Simulation summary

r2SCAN+D3(BJ) predicts that the (110) face of vanadium hafnium tantalum carbide (VHfTaC3) (I4mm, no. 107) (4.4 Å film) has a γ_surf of 2.04 J/m².

DFT-r2SCAN predicts that the (001) surface of ScSi (Pnma) (5.3 Å film) has a γ_surf of 1.83 J/m².

PBEsol+SOC gives intermetallic V3Co7(100) surface (C2/m, no. 12) (6.2 Å film) (remark: doubtful: it includes the strain energy of another functional's geometry) a γ_surf of 3.02 J/m².

DFT-PBEsol predicts that the (100) surface of Bi2O2Se (C2/c) (16.5 Å film) has a γ_surf of 0.23 J/m².

PET-OMAD-S (machine-learned potential) predicts that the (110) surface of ZrPdAg (I4mm) (12.3 Å film) has a γ_surf of 1.46 J/m².

r2SCAN+SOC predicts that intermetallic ScMo5(100) surface (Cmmm, no. 65) (11.1 Å film) has a γ_surf of 2.53 J/m².

DFT-r2SCAN gives intermetallic Rh3Cu(100) surface (I4/mmm, no. 139) (7.5 Å film) a γ_surf of 2.37 J/m².

DFT-PBEsol gives the (110) surface of Tl2Cu2SnSe4 (Fmm2) (4.0 Å film) a γ_surf of 0.27 J/m².